| Compound | Space group | Case | Theory | Remark | Calculated max. energy gap near E_F [eV] | Calculated energy gap between occupied and unoccupied states [eV] | expt. |
|---|---|---|---|---|---|---|---|
| thortveitite-type Sc2Ge2O7 | - | substitutional silver impurity at the germanium site (Ag_Ge), 1 of 6 replaced | r²SCAN | - | 3.026 | 0.738 | - |
| PbN3Cl | P21/m | substitutional sulfur impurity at the chlorine site (S_Cl), 1 of 6 replaced | TASK | doubtful: the moment doesn't fit the electron count, so bands are partly filled on this k-mesh | 3.737 | 0.000 | - |
| Sc2Se3 | C2/c | Ti substituting for Sc (site 1 of 2), 1 in 12 | DD-r2SCANH | doubtful | 0.927 | 0.927 | undoped Sc2Se3 (Fddd): band gap 2.13 eV |
| Sc3In3Ga2N8 | P2/m | - | HSE | - | 2.478 | 2.478 | - |